Calculated properties

| formula | space group | case | theory | remark | result |
|---|---|---|---|---|---|
| amorphous Ga-Zn-O with Ga:Zn = 1:1 | - | O atom (bonded to 2 Ga and 1 Zn at 1.87 to 1.95 Å), quenched, defect-free, sample ID 7 | r²SCAN with semicore states | such values missed their lab check; a learned potential made the glass | nuclear quadrupole coupling constant C_Q of ¹⁷O 5.50 MHz |
| 3R-MoS<sub>2</sub> | R3m | point defect Pd<sub>Mo</sub> | r²SCAN+rVV10 with HSE06 band edges | a charge may not be stable; a lower state may be missing | q<sub>min</sub> (lowest stable charge state) -2 e |
| Ca-Ti co-doped h-BN-like AlN (8.33% Ca, 8.33% Ti of cation sites), constrained to be planar | - | in-plane lattice fixed to that of wurtzite (0001) at -1% biaxial strain, one Al<sub>40</sub>Ca<sub>4</sub>Ti<sub>4</sub>N<sub>48</sub> special quasirandom structure | r²SCAN+rVV10 | not checked against measurements | energy relative to the wurtzite film 442.8 meV per formula unit |
| amorphous In-Ga-Zn-O (In:Ga:Zn = 3:1:2) | - | O atom (bonded to 2 In and 2 Zn; 3.40 Å from the defect) at interstitial H (charge +1; as a hydroxyl; nearest metals Zn at 2.4 Å, Zn at 2.5 Å, Zn at 2.7 Å, Zn at 2.8 Å and Ga at 3.1 Å) | HSE06 on r²SCAN geometries | such values missed their lab check; a learned potential made the glass | nuclear quadrupole coupling constant C_Q of ¹⁷O 1.54 MHz |
| Ru at the coincidence interface of Ir(111) with Ti(0001) | - | one solute atom per 1.02 nm², matched at 16:13 surface cells, rotated by 13.9°, Ti strained by 2.7% and 2.7% | PBEsol | not checked against measurements; an idealized interface, with no sites tried inside the Ti; the interface's composition is only metastable; a lower structure may exist | ΔE<sub>seg</sub> for the most stable segregation site, bulk Ir substitutional reference (negative = attractive) 0.04 eV |
| CHCN* → CH* + CN* on the Ni/Si-terminated NiSi(010) surface (b < a < c) | - | - | harmonic transition-state theory on optB88-vdW//rev-vdW-DF2 | the same calculation in rev-vdW-DF2 missed its lab check on barriers | log10 of the forward rate constant in s⁻¹ at 200 °C 2.1; log10 of the forward rate constant in s⁻¹ at 300 °C 3.9; log10 of the forward rate constant in s⁻¹ at 400 °C 5.2; base-10 logarithm of the per-site reverse rate constant in s⁻¹ at 300 °C and unit coverages 1.9 |
| amorphous In-Ga-O with In:Ga = 3:1 | - | O atom (neighbours Ga at 1.88 Å (which has 4 O), In at 2.17 Å (5 O), In at 2.19 Å (6 O), In at 2.29 Å (6 O)), quenched, defect-free, sample ID 5 | r²SCAN ΔSCF | not checked against measurements; a learned potential made the glass | oxygen 1s core-level binding energy minus its mean value in the film without defects 0.59 eV |
| bulk solid Se<sub>2</sub>Cl<sub>2</sub> | - | molecular crystal, space group P21/c, Z = 4 in the primitive cell | rev-vdW-DF2 | the crystal's bond lengths may be wrong, to judge by measurements | D<sub>calc</sub> 3.314 g/cc; unique-axis cell parameter 13.554 Å; lowest non-acoustic phonon frequency at the Gamma point 19 cm-1 |
| an O vacancy with added 2 H near the interface of amorphous HfO2 on amorphous SiO2 | - | 2.7 Å into the amorphous HfO2 from interface 1 | TASK | one site in one model; a metastable level in HSE06; the glass itself may hold the carrier; the same calculation in HSE06 missed its lab check | E<sub>t</sub> − E<sub>v</sub> (+2/+1), a-HfO<sub>2</sub> 4.33 eV; E<sub>t</sub> − E<sub>v</sub> (0/-1), a-HfO<sub>2</sub> 4.63 eV |
| SiH<sub>4</sub>* → SiH<sub>3</sub>* + H* on Ir(211) at an hfac precoverage of 1.6 nm⁻² | - | 1.82 nm² cell, hfac: hexafluoroacetylacetonate | harmonic transition-state theory on RPBE//rev-vdW-DF2 | the saddle is mainly another motion than the bond's breaking; may be too fast, as any rise to the separated fragments isn't counted; a reactant or product has no intact minimum | log10 of the reactive sticking coefficient at 300 °C, neglecting site blocking by the layer -11.1 |
| ferroelectric Pca2_1 HfO<sub>2</sub>(111) film sandwiched between Ru(0001) electrodes under short-circuit conditions | - | 6 cation planes thick, hcp Ru strained to fit the film, abrupt single-domain model, polarization counted from cubic fluorite, with 1/2 O removed for each outermost cation at its top interface, polarized away from the top interface | RPBE on r²SCAN+rVV10 geometries | the same calculation in HSE06 missed its lab check | conduction-band offset from the electrode Fermi level (P away from the interface) 1.78 eV; φ<sub>Bn</sub> at the interface where P points from the film into the electrode 2.15 eV; hole Schottky barrier height with polarization pointing away from the interface 2.76 eV; hole injection barrier at the electrode to which the polarization points 2.40 eV |
| AlN | F-43m | N-site O at the (111) ISF, charge state +1 | PBEsol on rescaled r²SCAN geometries (VASP) | not checked against measurements; uncertain by about 0.02 eV from the potential step across the fault | dopant segregation energy at the site closest to the fault plane, taken from the side of the polar fault with the lower dopant energy, negative values meaning segregation is favored 0.315 eV; dopant segregation energy at the most favorable site near the fault, taken from the side of the polar fault with the lower dopant energy, negative values meaning segregation is favored 0.004 eV |
| amorphous In-Ga-Zn-O (In:Ga:Zn = 1:1:4) | - | Ga atom (bonded to 4 O; 3.30 Å from the defect) at interstitial H (charge +1; as a hydroxyl; nearest metals Zn at 2.4 Å, Zn at 2.4 Å, Zn at 2.4 Å, Zn at 2.6 Å and In at 2.7 Å) | r²SCAN | not checked against measurements; a learned potential made the glass; includes a lasting rearrangement of the glass; without the cell's charged background, about 0.2 eV higher per unit of positive charge; with the core hole its sign may differ | initial-state ΔBE(Ga 1s) vs. the Ga mean in the defect-free film -0.34 eV; defect-induced initial-state shift in the Ga 1s binding energy of the same atom 0.06 eV |
| conversion of adsorbed NH<sub>3</sub> to adsorbed NH<sub>2</sub> plus adsorbed hydrogen on Ru(10-15) covered beforehand by 2.2 TMM per nm² | - | 1.35 nm² cell, tmm: trimethylenemethane | r²SCAN+rVV10//rev-vdW-DF2 | the same calculation in rev-vdW-DF2 missed its lab check on clean surfaces' barriers; the layer has a lower arrangement that the search missed; counts from the reactant's rearranged layer; the top may be too high, as its layer is in a higher form than the reactant's; the search may have missed a lower arrangement of the layer | ΔΔE_TS (covered − clean, each vs. gas phase) 0.41 eV |
| amorphous InGaZnO4 (cooled at 270 K/ps) | - | H that isn't a hydroxyl's at an O vacancy holding one H (charge 0; with one electron trapped on metals) | r²SCAN | not checked against measurements; a learned potential made the glass; such forms are almost never the stable ones; some sites may ionize in a larger cell; some sites aren't minima in HSE06; some sites have a separate and much higher structure than the next lower charge's | ⟨a<sub>iso</sub>(¹H)⟩ over 21 sites 49 MHz; lowest ¹H A<sub>iso</sub> among 21 sites 3.0 MHz; isotropic ¹H HFCC (max. of 21 sites) 218 MHz; standard deviation (1σ) of the ¹H isotropic hyperfine coupling constant over 21 sites 62 MHz; A<sub>iso</sub>, ¹H (mean, 3 sites bonded to 1 In and 1 Ga) 88 MHz; A<sub>iso</sub>, ¹H (mean, 5 sites bonded to 1 In and 1 Zn) 32 MHz |
| zinc blende GaN with Cr on 25% of the cation sites | - | stress-free, one quasi-random Ga36Cr12N48 cell | LDA | not checked against measurements; a structure has almost no gap, so the k-mesh may be too coarse | total energy difference with respect to the wurtzite phase -26.9 meV per formula unit |
| 4H-SiC | P6<sub>3</sub>mc | (Ga<sub>Si</sub>–F<sub>i</sub>) defect complex, 4H polytype, charge -1, spin 1/2, on the hexagonal site of Si, about C1 symmetry, nucleus: C with 4 Si at 1.88 to 1.89 Å, 2.81 Å from the atom with the most spin | HSE06 | this charge is never the stable one | ¹³C isotropic hyperfine parameter a<sub>iso</sub> 22.2 MHz; anisotropic ¹³C HFC A<sub>aniso</sub> (A∥ = A<sub>iso</sub> + 2A_aniso) 5.60 MHz; spin-up minus spin-down electron count in the atom's Voronoi cell 0.052 electrons; N<sub>s</sub>↑ − N<sub>s</sub>↓ in the atom's PAW sphere 0.004 electrons; p-orbital spin population in the atom's PAW sphere 0.029 electrons |
| amorphous In-Ga-Zn-O (In:Ga:Zn = 1:4:1) | - | O atom (bonded to 3 In and 1 Ga; 3.34 Å from the defect) at an O vacancy holding two H (charge +2; as one H on metal and a hydroxyl; the missing O was bonded to 2 Ga and 1 Zn; nearest metals Ga at 1.8 Å, Ga at 1.9 Å, Zn at 2.6 Å, Ga at 2.9 Å and Ga at 3.7 Å) | r²SCAN | not checked against measurements; a learned potential made the glass; without the cell's charged background, about 0.2 eV higher per unit of positive charge; with the core hole its sign may differ | initial-state ΔBE(O 1s) vs. the O mean in the defect-free film 0.24 eV; defect-induced initial-state shift in the O 1s binding energy of the same atom 0.13 eV |
| zinc-blende GaAs | F-43m | (Si<sub>Ga</sub>–V<sub>Ga</sub>) defect complex, charge 0, spin 1, about C1 symmetry, nucleus: Ga with 4 As at 2.45 to 2.52 Å, 5.95 Å from the atom with the most spin | HSE06 | the ground state is unsure; the isotropic part lacks core polarization | Fermi contact term for ⁶⁹Ga 33.3 MHz; axial hyperfine coupling constant b of ⁶⁹Ga (with A∥ = a + 2b) 3.45 MHz |
| RuCl₂(CO)₃* on Al-terminated RuAl(100) precovered with 14.9 Al*/nm² | - | surface cell area 1.61 nm² | rev-vdW-DF2 | the surface itself rearranges; it may split as it lands; the layer is metastable | longest Ru–Cl bond in the adsorbed species 2.83 Å |
| amorphous In-Zn-O with In:Zn = 1:2 | - | Zn atom (bonded to 4 O; 3.69 Å from the defect) at interstitial H (charge -1; as a hydroxyl; nearest metals Zn at 2.2 Å, Zn at 2.5 Å, Zn at 2.6 Å, In at 2.8 Å and In at 2.9 Å) | r²SCAN | such values missed their lab check; a learned potential made the glass; it may ionize in a larger cell; metals trap two of the electrons, and in HSE06 such forms are almost never as stable as charge +1 | ⁶⁷Zn quadrupole coupling constant (C_Q) 19.0 MHz; EFG tensor asymmetry 0.46 |
| OH on Te's site in free-standing monolayer GaTe | - | - | HSE06 | such sites, shapes and spins missed their lab check | total spin moment, charge state +1 0.0 μB; total spin moment, charge state 0 1 μB; total spin moment, charge state -1 0.0 μB |
| gas-phase reaction Mg(OtBu)2 + NH3 → Mg(NH2)(OtBu) + tBuOH | - | - | transition-state theory on ωB97M(2)//PBE0-D3(BJ) | not checked against measurements; the saddle lies below the separated products; the reactants first form a complex; the barrier from the reactants' complex may be much higher | base-10 logarithm of the per-molecule reaction rate in s⁻¹ at 200 °C and p(co-reactant) = 100 Pa 2.9; base-10 logarithm of the per-molecule reaction rate in s⁻¹ at 300 °C and p(co-reactant) = 100 Pa 4.1; base-10 logarithm of the per-molecule reaction rate in s⁻¹ at 400 °C and p(co-reactant) = 100 Pa 4.9 |
| gas-phase dissociation BMe2(CH2Ph) → BMe2 + CH2Ph | - | - | CCSD(T)//ωB97X-D3(BJ) | not checked against measurements | BDE at 0 K 3.93 eV |